| compound | system | functional | remark | orders of magnitude by which uptake on W(110) is faster than on SiO₂ at 150 °C | orders of magnitude by which uptake on W(110) is faster than on SiO₂ at 250 °C | orders of magnitude by which uptake on W(110) is faster than on SiO₂ at 350 °C |
|---|---|---|---|---|---|---|
| bare W(110) as against amorphous SiO₂ with 4.1 × 10¹⁴ OH/cm² | initial uptake of (cyclopentadienyl)tris(dimethylamido)hafnium after the inhibitor N,N-dimethylaniline (100 Pa; a full layer wherever it stays), at 10 Pa precursor | transition-state theory on rev-vdW-DF2//r2SCAN+rVV10 (no better than guessing on published processes) | this method missed its lab check on sticking probabilities; first steps on ideal surfaces, not a film's selectivity; one patch of a glass that a learned potential made; the slab has a lower form; this approach missed its lab check on selectivity; uptake on W(110) is rough | -20.3 | -18.5 | -17.3 |